1. MgO: DFT-r2SCAN low-frequency dielectric constant 9; vs experiment: static permittivity = 9.8 (periclase)
2. geikielite (MgTiO$_3$): AM05 effective isotropic shear modulus μ 87.8 GPa, polycrystalline elastic modulus E 224 GPa, orientation-averaged Poisson's ratio 0.277, elastic modulus C$_{11}$ 324 GPa, elastic modulus C$_{12}$ 138 GPa, elastic modulus C$_{13}$ 85.8 GPa
3. B1 BaO: HSE06+D3 (remark: of the electrons alone, at long wavelengths) optical refractive index 1.93, optical birefringence 0.000; vs experiment: refractive index = 1.98 (rock-salt, at 589 nm)
4. corundum-type Mg4Ta2O9 in P-3c1: optB88-vdW formation energy from the elements -3.1 eV atom⁻¹